Computed values

We ran PET-OMat-S+D3(BJ) (machine-learned potential) on Lu1 O4 Y1 [Cm] and found that its frequency of the lowest Γ-point optical mode (negative values denote imaginary frequencies) is 121.6 1/cm, its average κL at 300 K is 13.38 W m⁻¹ K⁻¹ and its orientation-averaged phonon thermal conductivity at 300 K for isotopically pure material is 13.38 W m⁻¹ K⁻¹. When Co1 Hf4 Pt1 [P4/mmm] is calculated with r2SCAN, the frequency of the lowest Γ-point optical mode (negative values denote imaginary frequencies) is 58.31 1/cm. When Al5 As4 Sb1 [I-4] (-1.6% uniaxial strain along [001]) is calculated with PBEsol, the volume is 24.0 Å3/atom. We ran GW (G0W0 from PBE) on Ca1 Mg2 Sb2 [P-3m1] and found that its theoretical band gap is 1.43 eV.